Simulation summary

When the etch step (*O)SiF3 + Cl(g) → *O• + SiClF3(g) (Cl• breaking the last Si-O back bond, from the Si side; once the site has reacted with 2 HF) on (101) surface of α-cristobalite SiO2 with 4.9 F/nm² (1.63 nm² supercell) is calculated with transition-state theory on rev-vdW-DF2//r2SCAN+rVV10 (remark: r2SCAN+rVV10 missed its lab check on barriers; semilocal DFT tends to lower or remove radicals' barriers; the products lie above the transition state; without the halogen atom's spin-orbit coupling), the log10 of the rate of crossing the barrier in s⁻¹ (from the gas at 1 Torr, per free site, 25 °C) is -11.3, the log10 of the rate of crossing the barrier in s⁻¹ (from the gas at 1 Torr, per free site, 250 °C) is -4.7 and the log10 of the rate of crossing the barrier in s⁻¹ (from the gas at 1 Torr, per free site, 600 °C) is -1.1.